bare Cu(111), ordered monolayer of the carboxylic acid C7H6O2 (R-COOH → RCOO* + ½ H2, R = phenyl), 5.21 molecules per nm², 2 per cell / rev-vdW-DF2 (remark: not checked against measurements) / energy of reaction per attached molecule starting from the unfunctionalised substrate and the gas (negative if downhill) -0.85 eV / area-normalized reaction energy with respect to the uncoated substrate and the vapor (negative values favorable) -4.4 eV/nm² / work function of the unfunctionalized surface 5.08 eV
pristine W(110), ordered monolayer of the phosphonic acid C11H25O3P (R-PO(OH)2 → RPO3H* + ½ H2, R = undecyl), grafting density 4.72 molecules/nm², 1 per simulation cell / r2SCAN+rVV10 on rev-vdW-DF2 geometries (remark: not checked against measurements) / energy of reaction per attached molecule starting from the unfunctionalised substrate and the gas (negative if downhill) -3.93 eV / work function of the unfunctionalized surface 5.02 eV
pristine Mo(110), ordered monolayer of the thiol C12H23F3S (R-SH → RS* + ½ H2, R = 12,12,12-trifluorododecyl), grafting density 4.77 molecules/nm², 1 per simulation cell / BEEF-vdW on rev-vdW-DF2 geometries (remark: not checked against measurements) / energy of reaction per attached molecule starting from the unfunctionalised substrate and the gas (negative if downhill) -2.88 eV / work function of the unfunctionalized surface 4.79 eV
pristine (1̄11) facet of monoclinic-phase ZrO₂, ordered monolayer of the carboxylic acid C3H6O2 (R-COOH → RCOO* + H*, R = ethyl, H* on a surface anion), grafting density 4.51 molecules/nm², 2 per simulation cell / BEEF-vdW on rev-vdW-DF2 geometries (remark: not checked against measurements) / energy of reaction per attached molecule starting from the unfunctionalised substrate and the gas (negative if downhill) -1.56 eV
clean TiO₂ anatase (101), ordered monolayer of the phosphonic acid C18H39O3P (R-PO(OH)2 → RPO3H* + H*, R = octadecyl, H* on a surface anion), grafting density 2.58 molecules/nm², 1 per simulation cell / BEEF-vdW on rev-vdW-DF2 geometries (remark: not checked against measurements) / energy of reaction per attached molecule starting from the unfunctionalised substrate and the gas (negative if downhill) -2.90 eV
clean α-Al₂O₃(0001) surface, ordered monolayer of the alcohol C10H5F17O (R-OH → RO* + H*, R = 1H,1H,2H,2H-perfluorodecyl, H* on a surface anion), grafting density 2.56 molecules/nm², 1 per simulation cell / BEEF-vdW on rev-vdW-DF2 geometries (remark: not checked against measurements) / energy of reaction per attached molecule starting from the unfunctionalised substrate and the gas (negative if downhill) -2.33 eV
hydroxylated (0001) surface of α-quartz SiO₂ (geminal silanols, 9.7 OH/nm²), ordered monolayer of the aminosilane C8H21NSi (O-H* + R-SiMe2(NMe2) → O-SiMe2R* + HNMe2, R = butyl), grafting density 2.44 molecules/nm², 2 per simulation cell / r2SCAN+rVV10 on rev-vdW-DF2 geometries (remark: not checked against measurements) / energy of reaction per attached molecule starting from the unfunctionalised substrate and the gas (negative if downhill) -0.87 eV
pristine (1̄11) facet of monoclinic-phase HfO₂, ordered monolayer of the amine C10H6F17N (R-NH2 → RNH2*, R = 1H,1H,2H,2H-perfluorodecyl), grafting density 3.44 molecules/nm², 3 per simulation cell / optB88-vdW on rev-vdW-DF2 geometries (remark: not checked against measurements) / energy of reaction per attached molecule starting from the unfunctionalised substrate and the gas (negative if downhill) -2.37 eV